When thermal Mo ALD on Mo(321) with molybdocene dihydride pulsed first and NH<sub>3</sub> second (doses: 10 Pa for 2 s then 100 Pa for 10 s, with 5 s purges) is calculated with a mean-field microkinetic model on RPBE//rev-vdW-DF2 (worse than guessing on published processes) (remark: this model missed its lab check; every site acts as a step edge in the model; the precursor already loosens a ligand as it lands; the model has no sink for the precursor's carbon, so any that stays limits growth; saturation is unsure, as dense layers rebuild the surface; no growth of Mo, with solid Mo2C favoured; that may be false, as this functional puts deposition too far uphill), the net growth per cycle (GPC) of Mo at 100 °C is 0.00 atoms/nm².